Compound; Space group; System; Theory; Remark; Ionisation energy [eV]; measured
NaBiO2; P21/m; (001) surface, 19.4 Å film; r2SCAN; doubtful: the cells may differ in a second way, such as a distortion that only some of them made, so their differences needn't come from the stated change; 4.40; -
ordered InSe0.75S0.25; Cm; 2D sheet, 2L; HSE06@PBE; doubtful; 6.06; -
rhombohedral Sb; -; (0001) face, 3.7 Å slab; PBE; -; 5.02; -
antifluorite Li2Se; -; (110) face, 8.5 Å slab; r2SCAN; -; 5.49; -
tetragonal SnO; -; 2D sheet, 3L; PBEsol; -; 4.36; SnO (P4/nmm): ionisation energy 4.65 eV (film, p-type, measured in air, photoelectron spectroscopy in air)
Al2NP; P3m1; (11-20) face, 3.5 Å slab; PBE; -; 5.70; -
In3P2As; P3m1; (11-20) face, 6.4 Å slab; r2SCAN+D3(BJ); -; 5.32; -
WTe2; -; sheet; PBE; -; 4.70; -